Simulation summary

* α-cristobalite SiO2(101) surface with 4.9 single silanol groups per nm², Zr atom (in C6H20HfN3O3Zr; bonded to 2 O and 3 N) of the adsorbed product of the step Hf-O-H* + Zr(NMe2)4 → Hf-O-Zr(NMe2)3* + HNMe2 (earlier: HfCl4 binds at O-H and loses Cl as HCl, then H2O replaces the grafted group's Cl with OH, releasing HCl (three times)), coverage 0.61 per nm²: PBEsol ΔSCF on r2SCAN+rVV10 geometries (remark: its lab check passed, but had no case like this; its calibration, in a metal, may not carry over; the product may have lower forms; less sure for a transition metal in a compound) Zr 3d5/2 binding energy (referenced to the vacuum level of the adsorbate-free surface, calibrated to one measured line) 185.61 eV
* bare Si(100), with buckled dimers (p(2×2)), Zr atom (bonded to 4 N, and to 2 Si of the surface) of intact adsorbed Zr(NMe2)4, coverage 0.85 per nm²: HSE06 ΔSCF on r2SCAN+rVV10 geometries (remark: its lab check passed, but had no case like this; its calibration, in a metal, may not carry over; less sure, as electrons probably drifted into a level that the hole pulls down; less sure for a transition metal in a compound) Zr 3d5/2 binding energy (referenced to the vacuum level of the adsorbate-free surface, calibrated to one measured line) 185.71 eV
* monoclinic ZrO2(-111) hydroxylated to 4.5 bridged OH groups/nm², surface Zr atom (bonded to 8 O; 1.9 Å below the adsorbate-free surface's top heavy atom) beside reacted B2H6 (rearranged), coverage 0.75 per nm²: HSE06 ΔSCF on r2SCAN+rVV10 geometries (remark: its lab check passed, but had no case like this; its calibration, in a metal, may not carry over; other products may be lower; less sure for a transition metal in a compound) Zr 3d5/2 binding energy (referenced to the vacuum level of the adsorbate-free surface, calibrated to one measured line) 186.35 eV